Computed values

Within DFT (LDA), t-Hf$_{0.5}$Zr$_{0.5}$O$_{2}$:Y (P42/nmc) with 12.5% Y on the cation sublattice and 3.12% charge-compensating V_O on the O sublattice (clamped to the polar phase's (001) plane at +2% biaxial strain, in its own lowest orientation, one quasi-random Hf14Zr14Y4O62 cell) (remark: the same calculation in r2SCAN+rVV10 missed its lab check; the tetragonal cell is distorted, and is tetragonal only on average) is found to have a mean static permittivity (at fixed strain) of 30.0, a static permittivity normal to the film (at fixed strain, with its fourfold axis in the film's plane) of 31.6, a lowest principal static permittivity (at fixed strain) of 24.6, a middle principal static permittivity (at fixed strain) of 31.4 and a highest principal static permittivity (at fixed strain) of 34.1.
Within DFT-r2SCAN, HfO$_{2}$ with the monoclinic P21/c crystal structure (clamped to the polar phase's (001) plane at -3% biaxial strain, in its own lowest orientation) (remark: not checked against measurements) is found to have a mean static permittivity (at fixed strain) of 16.6, a static permittivity normal to the film (at fixed strain, with its long axis along the film's normal and its twofold axis in the film's plane) of 14.5, a mean optical permittivity of 4.59, a lowest principal static permittivity (at fixed strain) of 14.0, a middle principal static permittivity (at fixed strain) of 17.4 and a highest principal static permittivity (at fixed strain) of 18.4.